Computed values

Calculations on Sc5Mg2Pd2Pt [P4/mbm] with r2SCAN meta-GGA yield a mean Bader basin volume (Sc) of 13.4 Å³, a mean Bader basin volume (Mg) of 16.6 Å³, a mean Bader basin volume (Pd) of 36.5 Å³ and a mean Bader basin volume (Pt) of 35.9 Å³.
Calculations on C14H6BiClN2O4 [P-1] with r²SCAN+rVV10 yield a mean Bader basin volume (Bi) of 19.0 Å³, a mean Bader basin volume (C) of 8.9 Å³, a mean Bader basin volume (O) of 16.2 Å³, a mean Bader basin volume (N) of 13.0 Å³, a mean Bader basin volume (H) of 5.9 Å³ and a mean Bader basin volume (Cl) of 34.7 Å³.